Crystal	System	Method	Remark	Upward displacement of the NH3 after 13.3 fs [Å]	Upward displacement of the NH3 after 29.8 fs [Å]	Upward displacement of the NH3 after 52.3 fs [Å]	Upward displacement of the NH3 after 79.3 fs [Å]	Upward displacement of the NH3 after 112.3 fs [Å]
initially clean TiN(100) with 8.4 H atoms added per nm²	recoil ejection of NH3 from the surface, recoil: 1.492 eV to whole NH3, direction: outward normal, surface attachment: 1 N-Ti bond, depth of group's N below highest atom: 0.65 Å, cell: 0.71 nm², temperature: 0 K, one trajectory	r2SCAN molecular dynamics	may be off, as the trajectory didn't conserve energy well	0.51	1.01	1.52	2.00	2.52